DFT results

| crystal | symmetry | functional | result |
|---|---|---|---|
| Sr2Cu2FeAlO7 | Ima2, #46 | r2SCAN+U | magnitude of the Cu quadrupole coupling constant 49.3 MHz; highest Cu NQR frequency 24.6 MHz; electric field gradient Vzz at Fe -10.1 ×10²¹ V/m²; asymmetry parameter of the electric field gradient at Fe 0.44; electric field gradient Vzz at Al -2.73 ×10²¹ V/m²; asymmetry parameter of the electric field gradient at Al 0.08 |
| CsOsO3N | Pnma, #62 | r2SCAN | magnitude of the N quadrupole coupling constant 1.46 MHz; highest N NQR frequency 1.14 MHz |
| Ta2NbMo5 | I4/mmm, #139 | r2SCAN | magnitude of the Nb quadrupole coupling constant 14.0 MHz; highest Nb NQR frequency 2.33 MHz |
| Rb2Cu2PuSe4 | C2/m, #12 | r2SCAN+rVV10 | magnitude of the Cu quadrupole coupling constant 5.12 MHz; highest Cu NQR frequency 2.76 MHz |
| RbKPdH2 | I4mm, #107 | r2SCAN | magnitude of the K quadrupole coupling constant 3.23 MHz; highest K NQR frequency 1.61 MHz |
| KEuMnH6 | F-43m, #216 | r2SCAN | magnitude of the Eu quadrupole coupling constant 72.9 MHz; highest Eu NQR frequency 21.9 MHz; electric field gradient Vzz at Mn 10.8 ×10²¹ V/m²; asymmetry parameter of the electric field gradient at Mn 0.07; magnitude of the Mn quadrupole coupling constant 85.9 MHz; highest Mn NQR frequency 25.7 MHz |
| K4Cu3MgF12 | Cmmm, #65 | r2SCAN+U | magnitude of the Mg quadrupole coupling constant 3.71 MHz; highest Mg NQR frequency 1.05 MHz |
| U2AsON | P3m1, #156 | r2SCAN | magnitude of the O quadrupole coupling constant 0.610 MHz; highest O NQR frequency 0.171 MHz; electric field gradient Vzz at N -0.76 ×10²¹ V/m²; asymmetry parameter of the electric field gradient at N 0.19; magnitude of the N quadrupole coupling constant 0.376 MHz; highest N NQR frequency 0.301 MHz |
| C12H14ClN4O7Re | P-1 | r2SCAN+rVV10 | magnitude of the Cl quadrupole coupling constant 0.935 MHz; highest Cl NQR frequency 0.480 MHz |
| Ca2Pt4AlSi3 | P-4m2, #115 | r2SCAN | magnitude of the Al quadrupole coupling constant 4.07 MHz; highest Al NQR frequency 1.22 MHz |
| Ca2NiCuP2 | P-6m2, #187 | r2SCAN | magnitude of the Cu quadrupole coupling constant 53.3 MHz; highest Cu NQR frequency 26.7 MHz |
| K2NaAgSe2 | Ibam, #72 | r2SCAN+rVV10 | magnitude of the Na quadrupole coupling constant 0.713 MHz; highest Na NQR frequency 0.374 MHz; electric field gradient Vzz at Ag 0.83 ×10²¹ V/m²; asymmetry parameter of the electric field gradient at Ag 0.30; electric field gradient Vzz at Se 10.7 ×10²¹ V/m²; asymmetry parameter of the electric field gradient at Se 0.72 |